formula & space group & case & functional & remark & result \\
\hline
TlCdZrF7 & Cmcm, #63 & neutral thallium vacancy, 40-atom supercell, referenced to the pure elements & HSE06 & doubtful: it includes the strain energy of another functional's geometry & E_form 3.69 eV \\
NiO2 & P6_3mc, #186 & nanosheet, layer count 4 & rVV10 & - & ionisation energy 8.08 eV \\
Cd4MnS4Se(100) surface & I-4, #82 & 9.2 Å thick film & r2SCAN & - & calculated band gap Eg 1.43 eV \\
K4PbF6 & R-3c, #167 & neutral potassium vacancy (8-fold site), cell size N_atoms = 44 & PBEsol & - & avg. 1NN radial relaxation around the defect (+ outward, − inward) 0.304 Å; largest host-atom relaxation distance 0.680 Å \\
TiRuCoAl(110) surface & F-43m, #216 & 6.3 Å thick film & PBEsol & - & specific surface energy 2.72 J/m² \\
HfZrBi(110) surface & I4mm, #107 & 7.9 Å thick film & HISS & - & calculated band gap Eg 0.00 eV \\
Fe2O3 & R-3c, #167 & phosphorus on the oxygen site, substituted fraction x = 1/24 & HSE06 & doubtful: the cells may be in different spin or electronic states, so their differences needn't come from the stated change & net μ_spin per cell 57 μ_B \\
MgHg2Zn5S8 & P3m1, #156 & neutral sulfur vacancy (site 8 of 8), 48-atom supercell, referenced to the pure elements & PET-MAD-S 1.6+D3(BJ) (machine-learned potential) & - & E_form 4.34 eV \\
AmCl3(0001) surface & P6_3/m, #176 & 6.2 Å thick film & PBEsol+U & doubtful & WF 6.58 eV \\
PdZrMoSe6 & Cm, #8 & neutral interstitial boron atom, 27-atom supercell, referenced to the pure elements & LDA & doubtful: it includes the strain energy of another functional's geometry & E_form 1.16 eV \\
Rb2PdH2 & I4/mmm & (001) surface, 19.0 Å film & r²SCAN+rVV10+SOC & - & specific surface energy 0.17 J/m² \\
In4GaTe4Se(100) surface & Imm2, #44 & 4.3 Å thick film & PBEsol & - & DOS within ~0.2 eV of EF 0.451 states/eV per atom \\
ordered MoS0.5Te1.5 & P-6m2, #187 & neutral molybdenum-on-tellurium antisite defect (site 3 of 3), 36-atom supercell, referenced to the pure elements & vdW-DF2 & doubtful: it includes the strain energy of another functional's geometry & E_form 2.51 eV \\
SrMgAu2Ge2 & C2/m & Cu substituting for Au, 1 in 8 & HSE06 & doubtful & substitution energy 0.54 eV \\
ordered Sb2S0.5Te2.5 & - & nanosheet & r2SCAN & doubtful & ionisation energy 5.06 eV \\
Hf4Bi2AsP & P-3m1, #164 & neutral hafnium vacancy (next to 3 P), cell size N_atoms = 32 & PBEsol & - & DOS within ~0.4 eV of EF 0.468 states/eV per atom \\
Tl2HgSnTe4 & I-42m & (100) surface, 12.6 Å film & PBEsol & - & electron affinity 4.68 eV \\
InAl4P4As(11-20) surface & R3m, #160 & 7.9 Å thick film & LAK & - & electron affinity 3.99 eV \\
MgZr3Sc3Sn & Pm & - & HSE06 & - & formation energy per atom -0.18 eV per atom \\
NiPdSn8 & C222, #21 & - & PET-OMat-S (machine-learned potential) & - & bulk modulus K 49 GPa \\
Rb2UO4(100) surface & I4/mmm, #139 & 10.8 Å thick film & HSE06 & - & ionisation energy 4.21 eV \\
HfZrCN & P4mm & neutral Zr-on-Hf antisite (next to 1 C and 5 N), 48-atom cell & HSE06 & - & DOS within ~0.4 eV of EF 0.196 states/eV per atom \\
Au2SiO3 & Cc, #9 & - & GW (G0W0@PBEsol) & - & median optical excitation energy 7.671 eV \\
IrGaGe2(110) surface & Cmcm, #63 & 7.1 Å thick film & HSEsol & - & DOS within ~0.2 eV of EF 0.276 states/eV per atom \\
SrIn6Ga2 & P4/mmm, #123 & - & PBEsol & - & DOS within ~0.4 eV of EF 0.425 states/eV per atom \\
ZrPdSn(010) surface & Pnma, #62 & 9.0 Å thick film & rev-vdW-DF2 & - & WF 4.55 eV \\
AuCu3-type YSn3 & Pm-3m, #221 & - & PBEsol & - & DOS within ~0.2 eV of EF 0.550 states/eV per atom; average band velocity magnitude at EF 7.360 10⁵ m/s \\
SnN2 & Pa-3 & (001) surface, 12.7 Å film & HSE06 & - & average nearest-neighbour interatomic distance 1.693 Å; extent of the slab's atomic coordinates along the surface normal 11.05 Å; minimum interatomic distance 1.458 Å \\
Ti3SiO8 & P2/m, #10 & - & r2SCAN & - & unit cell dimension a 4.488 Å; unit-cell parameter b 2.880 Å; c 9.048 Å \\
Sn3As2S6(10-11) surface & P-3, #147 & 4.4 Å thick film & HISS & - & calculated direct band gap 1.520 eV \\
Zr2Ti3Ge4 & P21/c & (100) surface, 13.0 Å film & SOGGA & - & WF 4.70 eV \\
Ru2CuO6 & P4_2/mnm, #136 & neutral copper vacancy, cell size N_atoms = 36 & PBEsol & - & DOS within ~0.4 eV of EF 0.569 states/eV per atom \\